First-principles data

The reaction Ge-Ge + NH3 → Ge-NH2 + H-Ge of one molecule with one Ge-Ge bond in amorphous GeSe (at one 2.47 Å bond picked as typical, with the attacked Ge bonded to 2 Se and 2 Ge, and the leaving Ge to 2 Se and 2 Ge at angles of 91°, 102° and 151° to the bond) was studied in r2SCAN+rVV10 (remark: barely checked against measurements; a learned potential made the glass; probably about 0.2 eV too low, to judge by coupled cluster on molecules), where its transition-state energy (relative to the free gas and the empty glass) equals 2.11 eV and its activation barrier (from the molecule's lowest state beside the bond) equals 2.17 eV.

The reaction Si-O + HBr → Si-Br + H-O of one molecule with one Si-O bond in borophosphosilicate glass with three B and two P to 14 Si (modelled as Si28B6P4O75) (at one 1.63 Å bond picked as typical, with the attacked Si bonded to 4 O, and the leaving O to 2 Si at an angle of 141° to the bond) was studied in r2SCAN+rVV10 (remark: barely checked against measurements; the glass is a bond-switching model; probably about 0.2 eV too low, to judge by coupled cluster on molecules), where its transition-state energy (relative to the free gas and the empty glass) equals 1.73 eV and its activation barrier (from the molecule's lowest state beside the bond) equals 1.81 eV.